- Ac2GeI2 (space group P-3m1): HSE06 calculated band gap E_g 0.82 eV
- YSc2CBi (space group P4/mmm): r²SCAN calculated band gap E_g 0.00 eV